Formula  Space group  Method  Calculated E_g (direct) [eV]
BiCdBaNa  F-43m  DFT-HSE06  0.654